With MS-B86bl, we obtain for a Se-on-B substitution in AlB2-type TiB2 (space group P6/mmm) (1 of 16 replaced) a density of states within about 0.4 eV of the Fermi level of 0.288 states/eV per atom.
Calculations on LaLu5IrTe2 (space group Amm2) with PBEsol yield a mean distance from Lu to its 2 nearest neighbours of 2.947 Å.
With LDA, we obtain for Ti15VMo8Co8 (space group F-43m) a density of states within about 0.4 eV of the Fermi level of 0.905 states/eV per atom.
With r2SCAN, we obtain for the (0001) facet of α-Ga2O3 (9.0 Å thick) an electron affinity of 3.53 eV. In experiments on Ga2O3 (C2/m), the electron affinity is 4 eV (approximate).
With HISS, we obtain for a nanosheet of ordered InGaSe2.5Te0.5 (space group Cm) (2-layer) a calculated band gap of 0.47 eV.
Calculations on SrCuGa2Al (space group I-4m2) with MACE-MPA-0 (machine-learned potential) yield a volume of 20.3 Å³ per atom.
With HSE06, we obtain for a neutral interstitial H atom in BaAu2Ga2 (space group I4/mmm) (calculated in a cell of 25 atoms) a density of states within about 0.4 eV of the Fermi level of 0.412 states/eV per atom.
With r2SCAN+D3(BJ)-ATM+SOC, we obtain for a neutral S vacancy in MgZn2SSe2 (space group I-4m2) (54-atom cell, μi = μi(pure element)) (remark: doubtful: it includes the strain energy of another functional's geometry) a formation energy of 4.49 eV.
Calculations on an Al-on-Ge substitution in GeSb4Se4 (space group P-3m1) (14.3% Al substitution) with LDA yield a calculated gap between filled and empty levels of 0.000 eV.
Calculations on AgGaP2Se4S2 (space group C2) with LDA yield an onset of strong absorption (10 per μm) of 2.164 eV, a reflectance at 589 nm of 34.01 %, a refractive index at 589 nm of 3.757, an extinction coefficient at 589 nm of 0.380, a refractive index at 193 nm of 2.089 and an extinction coefficient at 193 nm of 2.220.
With r2SCAN, we obtain for an As-on-P substitution in ZnFePO5 (space group P-1) (1 of 4 replaced) a net spin moment of the cell of 0.000 μB and a largest spin moment on one atom of 3.944 μB.
With HSE06, we obtain for HfTi2V2N5 (space group I4/mmm) a density of states within about 0.4 eV of the Fermi level of 0.405 states/eV per atom.
Calculations on the (11-20) facet of Zr3N4 (space group R-3m) (3.4 Å thick) with HSE06 yield a calculated smallest direct gap of 2.239 eV. In experiments on bulk Zr3N4 (cubic (c-Zr3N4), I-43d), the band gap is 1.6 eV.
With r2SCAN, we obtain for the (100) surface of CaTiIr2Ge (space group I-4m2) (4.0 Å film) a work function of 3.47 eV.
Calculations on the (100) facet of LaRuFeP2 (space group I-4m2) (9.8 Å thick) with HSE06 yield a calculated band gap of 0.00 eV.
Calculations on a thin film exposing the (110) face of LaZrPd2 (approximately 7 Å thick, indexed in the unit cell of the ordered structure) with SCAN+rVV10 (remark: doubtful) yield a density of states within about 0.2 eV of the Fermi level of 0.578 states/eV per atom.